Simulation summary

BaZnSi (space group P63/mmc), holes by r2SCAN + SOC (remark: The undoped crystal's own electrons and holes change the coefficient by 10 μV/K or more up to 10²¹ per cm³ at 300 K, up to 10²¹ at 600 K and up to 10²¹ at 900 K, and the second set's often at heavier doping and lower temperature too. Those values, of which some even have their sign reversed, hang on the overlap, and on giving electrons and holes the same relaxation time. r2SCAN can close a real gap. HSE06 gives these bands no gap) -> thermopower S with 1e+18 carriers/cm³ at 900 K 2 μV K⁻¹, thermopower S with 1e+19 carriers/cm³ at 900 K 2 μV K⁻¹, thermopower S with 1e+20 carriers/cm³ at 900 K 4 μV K⁻¹, thermopower S with 1e+21 carriers/cm³ at 900 K 20 μV K⁻¹
cristobalite-type BPO4 (space group I-4), p-type carriers by r2SCAN + SOC -> thermopower S with 1e+18 carriers/cm³ at 900 K 922 μV K⁻¹, thermopower S with 1e+19 carriers/cm³ at 900 K 724 μV K⁻¹, thermopower S with 1e+20 carriers/cm³ at 900 K 526 μV K⁻¹, thermopower S with 1e+21 carriers/cm³ at 900 K 327 μV K⁻¹
w-BN, p-type carriers by HSE06 + SOC -> thermopower S with 1e+18 carriers/cm³ at 900 K 686 μV K⁻¹, thermopower S with 1e+19 carriers/cm³ at 900 K 488 μV K⁻¹, thermopower S with 1e+20 carriers/cm³ at 900 K 293 μV K⁻¹, thermopower S with 1e+21 carriers/cm³ at 900 K 125 μV K⁻¹
BaLaAuTe3 (space group Cmcm), p-type carriers by r2SCAN + SOC (remark: The undoped crystal's own electrons and holes change the coefficient by 10 μV/K or more up to 10¹⁸ per cm³ at 900 K, and the second set's often at heavier doping and lower temperature too. Those values hang on the gap, and on giving electrons and holes the same relaxation time. r2SCAN usually makes a gap too narrow. HSE06 gives these bands a gap of 1.17 eV) -> thermopower S with 1e+18 carriers/cm³ at 900 K 556 μV K⁻¹, thermopower S with 1e+19 carriers/cm³ at 900 K 399 μV K⁻¹, thermopower S with 1e+20 carriers/cm³ at 900 K 218 μV K⁻¹, thermopower S with 1e+21 carriers/cm³ at 900 K 76 μV K⁻¹
Na3MgHP2O8 (space group P-1), electron carriers by HSE06 + SOC -> thermopower S with 1e+18 carriers/cm³ at 900 K -544 μV K⁻¹, thermopower S with 1e+19 carriers/cm³ at 900 K -347 μV K⁻¹, thermopower S with 1e+20 carriers/cm³ at 900 K -163 μV K⁻¹
ScAs3S6 (space group P21/m), p-type carriers by r2SCAN + SOC (remark: The undoped crystal's own electrons and holes change the coefficient by 10 μV/K or more up to 10¹⁸ per cm³ at 600 K and up to 10¹⁹ at 900 K, and the second set's often at heavier doping and lower temperature too. Those values, of which some even have their sign reversed, hang on the gap, and on giving electrons and holes the same relaxation time. r2SCAN usually makes a gap too narrow. HSE06 gives these bands a gap of 1.25 eV) -> thermopower S with 1e+18 carriers/cm³ at 900 K -83 μV K⁻¹, thermopower S with 1e+19 carriers/cm³ at 900 K 396 μV K⁻¹, thermopower S with 1e+20 carriers/cm³ at 900 K 250 μV K⁻¹, thermopower S with 1e+21 carriers/cm³ at 900 K 50 μV K⁻¹
Ca4Bi2O (space group I4/mmm), electrons by HSE06 + SOC -> thermopower S with 1e+18 carriers/cm³ at 900 K -490 μV K⁻¹, thermopower S with 1e+19 carriers/cm³ at 900 K -318 μV K⁻¹, thermopower S with 1e+20 carriers/cm³ at 900 K -164 μV K⁻¹
beta-CuGaO2, electron carriers by HSE06 + SOC -> thermopower S with 1e+18 carriers/cm³ at 900 K -543 μV K⁻¹, thermopower S with 1e+19 carriers/cm³ at 900 K -346 μV K⁻¹, thermopower S with 1e+20 carriers/cm³ at 900 K -162 μV K⁻¹